{"compound": "BaSrZr₂O₆", "space_group": "Amm2", "system": "-0.5% biaxial strain parallel to (001)", "method": "MACE-MPA-0 (machine-learned potential)", "strain energy Es [meV atom⁻¹]": 0.673, "mean biaxial stress (tension positive) [GPa]": -1.439}